First-principles data

HSE06 run on BaGa4 in I4/mmm, Sr substituting for Ba, 1 in 5 finished: ΔE_sub = 0.23 eV